The ligand transfer F* + BCl3 → Cl* + BFCl2, which hands Cl to a top Al atom (originally bonded to 3 O and 3 F; already with 1 Cl in place of as many F) on fluorinated α-Al2O3(0001) with 15.3×10¹⁴ F/cm² (1.37 nm² surface cell) was studied in transition-state theory on ωB97M-V//r2SCAN+rVV10 (remark: r2SCAN+rVV10 missed its lab check on barriers; a surface atom is also pulled from its site; the products lie above the transition state), where its log10 of the surface reaction rate constant in s⁻¹ at 150 °C, from the adsorbed state equals -13.9, its log10 of the surface reaction rate constant in s⁻¹ at 250 °C, from the adsorbed state equals -8.8 and its log10 of the surface reaction rate constant in s⁻¹ at 350 °C, from the adsorbed state equals -5.4.
The etch step (*O)SiF3 + CF2(g) → SiF3-CF2-*O (CF2 inserting into the Si-O back bond; once the site has reacted with 1 HF) on α-quartz SiO2(0001) with 9.7 geminal silanols per nm² (1.44 nm² cell) was studied in ωB97M-V//r2SCAN+rVV10 with a CCSD(T) cluster correction (remark: r2SCAN+rVV10 missed its lab check on barriers; a higher saddle may lie on the way), where its Ea from the adsorbed state equals 1.76 eV, its apparent activation barrier relative to the separated reactants equals 1.40 eV and its activation energy of the reverse reaction equals 1.78 eV.
Within GGA-PBEsol, Mn at the fcc Cu Σ7(111) twist grain boundary (1 solute atom per 1.16 nm²) (remark: the same calculation in r2SCAN missed its lab check) is found to have a segregation energy at the most stable site, relative to a substitutional site in bulk Cu (negative = favorable segregation) of -0.01 eV.
copper disulfide in #58 (r2SCAN cell and atomic positions, with b > a > c) was studied in GGA-PBEsol, where its G/A (ballistic) across (111) equals 0.621 ×10¹⁵ S/m².
Al adatom on free-standing graphene with a divacancy was studied in RPBE on r2SCAN+rVV10 geometries (remark: not checked against measurements; a trap on the path costs more to leave; leaving the opening costs more), where its Eb for penetration through the sheet, from the landing site equals 0.50 eV.
The reaction [C6H6N]* + Ru(cymene)(chd) → [C6H6N]Ru(cymene)* + chd (Ru(cymene)(chd) = (1,3-cyclohexadiene)(p-cymene)ruthenium) at a full inhibitor layer of aniline (bound by aniline → C6H6N* + ½ H2; 1.9 per nm²) on clean Ru(0001) surface (cell footprint 1.57 nm², gas pressure set to 10 Pa) was studied in transition-state theory on r2SCAN+rVV10 (remark: not checked against measurements; from a constrained structure, not a true saddle; with estimated vibrations), where its log10(ν / s⁻¹) of the reaction out of the adsorbed state at 250 °C equals 12.3 and its log k (base 10, k in s⁻¹) for the surface reaction from the adsorbed state at 250 °C equals -7.8.
Within r2SCAN+rVV10, a short-circuited WSi2(001)/Hf0.5Zr0.5O2(001)/WSi2(001) capacitor with a ferroelectric Pca2_1 film and Si-terminated electrodes (8 cation planes thick, ordered alloy, tetragonal WSi2 strained to fit the film, abrupt single-domain model, polarization counted from cubic fluorite) (remark: not checked against measurements) is found to have an out-of-plane polarization Pz of the film's central structure, evaluated at zero field with cubic fluorite as the reference of 62.8 μC/cm2, a D (mid-film) of 64.4 μC/cm2, an out-of-plane lattice strain in the center of the film relative to bulk under the same in-plane strain of -0.4 % and an average out-of-plane polar displacement of cations relative to anions in the bulk of 0.29 Å.
an adlayer of CO on Al/Ir-terminated IrAl(110) (1.02 nm² cell) was studied in optB88-vdW//rev-vdW-DF2 (remark: not checked against measurements; a forced packing, past saturation), where its adsorption energy per adsorbate averaged over the adlayer, 12.7 per square nanometre, negative if bound equals -1.13 eV, its adsorption energy per adsorbate averaged over the adlayer, 13.7 per square nanometre, negative if bound equals -0.99 eV and its adsorption energy per adsorbate averaged over the adlayer, 15.6 per square nanometre, negative if bound equals -0.76 eV.
Within rev-vdW-DF2, cyclo-C(CH2CH3)(O)CHCHCHCH adsorbed on Mo(110) is found to have an adsorbate net charge from Bader charge analysis of -1.52 e, a ΔΦ_ads at an area of 1.12 nm² per adsorbate of -0.70 eV and an ω_max of the adsorbate (harmonic) of 3060 cm^-1.
Within ωB97M-V//PBE0-D3(BJ), the gas-phase reaction BiPh3 + NH3 → BiPh2(NH2) + C6H6 (remark: not checked against measurements) is found to have a reaction enthalpy ΔHr at T = 298 K of -1.2 kJ mol⁻¹, a ΔrG (298 K, 1 bar) of -8 kJ mol⁻¹, a ΔrG (500 K, 1 bar) of -15 kJ mol⁻¹ and a ΔrG (700 K, 1 bar) of -22 kJ mol⁻¹.
Within GGA-PBEsol, the band of the antisymmetric W-O stretch of O bonded to three W (the lower in wavenumber of 2 such; 8 modes per cell) on W(110), with half a layer of O in threefold hollows (2×1) (1.1 nm² cell) (remark: such values missed their lab check in r2SCAN+rVV10) is found to have a mean harmonic wavenumber weighted by IR intensity of 390 cm^-1.
Within r2SCAN-D4//PBE0-D3(BJ), the gas-phase reaction ZnH(SMe) → ZnH + SMe (remark: not checked against measurements) is found to have a bond-breaking enthalpy at 298 K of 318.5 kJ mol⁻¹.
The reaction Zn-O + H2O → Zn-OH + H-O of one molecule with one Zn-O bond in Zn2SiO4 (amorphous) (for one 1.93 Å bond chosen for a low-energy transition state, attacked Zn bonded to 4 O, leaving O bonded to 1 Si and 2 Zn at 107° and 117° to that bond) was studied in transition-state theory on r2SCAN+rVV10 (remark: not checked against measurements; a learned potential made the glass; other bonds change too; includes the molecule's move from another atom, where it may react more easily; rough, as the saddle's unstable mode wasn't resolved; the attacked bond doesn't fully break; no tunnelling or back reaction), where its pre-exponential factor including the ZPE term at 25 °C (log10 of the value in s⁻¹) equals 13.5, its pre-exponential factor including the ZPE term at 400 °C (log10 of the value in s⁻¹) equals 13.1 and its pre-exponential factor including the ZPE term at 900 °C (log10 of the value in s⁻¹) equals 13.0.
Within DFT-LDA, polar orthorhombic (Pca21) HfO2 ((111) film at -3% biaxial strain, uniform polarization reversal through the tetragonal structure) (remark: the same calculation in r2SCAN+rVV10 missed its lab check; the tetragonal structure is distorted; real films switch at far lower fields) is found to have an intrinsic switching field from the maximum slope of the energy path, forward of 13.0 MV/cm and an intrinsic coercive field for backward switching, from the steepest slope of the energy path of 12.9 MV/cm.
Sc_i in amorphous SiO2 (charge q = +2, EF − E_VBM = Eg/2, mean of the per-cell minimum-energy sites) was studied in r²SCAN (remark: not checked against measurements; a learned potential made the glass), where its E_sol vs. bulk Sc equals 0.14 eV and its solution energy relative to a free Sc atom equals -3.87 eV.
Within r2SCAN+rVV10, the reaction O-H* + AlMe2Cl → O-AlMeCl* + CH4 (first ligand exchange) on hydroxylated monoclinic ZrO2(-111) with 4.5×10¹⁴ cm⁻² bridging OH groups (1.33 nm² surface cell) is found to have a R(H-C) in the transition-state geometry, new bond of 1.52 Å, a R(Al-O) in the transition-state geometry, new bond of 1.84 Å, a transition-state interatomic distance of the O–H bond broken in the reaction of 1.13 Å, a transition-state interatomic distance of the Al–C bond broken in the reaction of 2.19 Å and a lower-bound estimate of the transition structure's imaginary frequency of 1001 cm^-1.